Computed values

normal Al–O bond near the Al₂O₃/Si interface on the (001) face, 1.8 Å into the amorphous Al2O3 from interface 1, the upper (001) face of Si against Al2O3, total charge 0, reaction: Al-O + H2 → Al-H + H-O by r²SCAN (remark: one path at one site in one model; not checked against measurements) => forward barrier height 1.42 eV, reverse activation energy 0.46 eV, total-energy change from initial to final state 0.95 eV
amorphous InGaZnO₄ capped with amorphous SiO₂ (model no. 2), Si atom (bonded to 4 O at 1.59 to 1.68 Å; 2.8 Å from the defect's centre; 3.6 Å into the amorphous SiO2 from the interface) at an O vacancy (charge +2; 2.9 Å into the amorphous SiO2 from the interface) in a stack by r2SCAN ΔSCF on HSE06 geometries (remark: atoms' shifts narrowly missed their lab check; one small model of the interface; includes a wider rearrangement of the stack; atoms move off their sites; the frozen core made Si's shifts 12% too large in test molecules) => ΔBE (Si 2p, same atom, with defect minus without) 0.60 eV
AlHBr₂* on Al-terminated D0₂₃ (tI16) ZrAl₃(110) by r2SCAN+rVV10//rev-vdW-DF2 (remark: the same calculation in rev-vdW-DF2 missed its lab check on binding energies) => harmonic free energy of adsorption at 10 Pa and 200 °C -1.20 eV, harmonic free energy of adsorption at 10 Pa and 300 °C -0.93 eV, harmonic free energy of adsorption at 10 Pa and 400 °C -0.67 eV
CH₃O(ads) on Ru(10-15) at a preadsorbed p-cymene coverage of 0.6 nm⁻², 1.69 nm² cell, cymene: p-cymene by rev-vdW-DF2 (remark: this method missed its lab check on clean surfaces; the search may have missed a lower arrangement of the layer; the clean surface's cell may differ in width) => adsorption energy penalty vs. the clean surface (positive = weaker binding) -0.03 eV